rev-vdW-DF2 predicts that a cluster of 6 copper atoms on the (101) face of α-cristobalite SiO2 bearing 4.9 silicon-bound CH3 groups per square nanometer (most stable configuration found, no reaction with the surface) (remark: the same calculation in r2SCAN+rVV10 missed its lab check) has a binding energy per atom against isolated adatoms (positive if bound) of 1.73 eV, an energy to detach one atom as an isolated adatom of 2.50 eV, an energy per atom relative to the bulk metal of 1.61 eV, a binding energy per atom against free atoms (positive if bound) of 1.99 eV, an energy to split into adsorbed clusters of 4 and 2 atoms of 1.90 eV and an energy to split into adsorbed clusters of 3 and 3 atoms of 2.84 eV.